Computed values

r²SCAN+U run on AlWO4 (Cmmm), (101) surface (remark: perhaps lowered by a distortion) finished: surface energy per unit area = 1.5 J/m2
DFT (r2SCAN) run on Ni4SiB (Pnma), (100) facet, nonmagnetic calculation finished: surface energy per unit area = 2.4 J/m2
DFT (r2SCAN) run on W2TaB (Cmcm), (170) facet finished: surface energy per unit area = 3.6 J/m2
r²SCAN+rVV10 run on ordered Ga0.5Al0.5Bi (I-42d), (211) facet finished: surface energy per unit area = 0.6 J/m2
r²SCAN+rVV10 run on CsSmW2O8 (C2/c), (110) surface finished: surface energy per unit area = 0.8 J/m2
DFT (r2SCAN) run on V7IrO16 (Imm2), (100) facet finished: surface energy per unit area = 0.7 J/m2
DFT (PBEsol) run on AlRe6Ti3 (Amm2), (010) facet finished: surface energy per unit area = 3.1 J/m2
DFT (r2SCAN) run on Cd3Au2 (Cmcm), (001) facet finished: surface energy per unit area = 0.7 J/m2